Simulation summary

With HSE06, we obtain for triclinic KICl (P1) a theoretical bandgap of 2.8 eV.
Calculations on trigonal Lu₂N (P3̄m1) with r2SCAN+rVV10 yield a density of states within about 0.2 eV of the Fermi energy of 0.867 states/eV per atom and an average band velocity magnitude at E_F of 2.839 10⁵ m/s.